Computed values

## HNEt2 adsorbed on α-cristobalite SiO2(101) with 2.4 OSiMe3 and 2.4 OH per nm², coverage 0.61 × 10¹⁴ cm⁻², molecular state
ωB97M-V//r2SCAN+rVV10 results
remark: not checked against measurements; distant slab atoms move, so it may depend on the cell's size; one of several forms of this termination
adsorption energy (negative if bound): -0.87 eV

## low-density amorphous InGaZnO₄ (5.24 g/cm³), O atom (neighbours Ga at 1.86 Å (which has 4 O), Ga at 1.91 Å (4 O), In at 2.30 Å (5 O); 3.17 Å from the defect) at an O vacancy (charge +1; the missing O was bonded to 1 In and 2 Zn; nearest metals Zn at 2.1 Å, Zn at 2.2 Å, In at 2.2 Å, Zn at 3.5 Å and In at 5.0 Å)
HSE06 on r2SCAN geometries results
remark: not checked against measurements; a learned potential made the glass; this form is never the stable one in HSE06
A_iso(¹⁷O): -54.0 MHz
principal value of A(¹⁷O) with the smallest magnitude: -47.3 MHz
¹⁷O hyperfine principal value (intermediate in magnitude): -47.5 MHz
largest-magnitude ¹⁷O A-tensor principal component: -67.2 MHz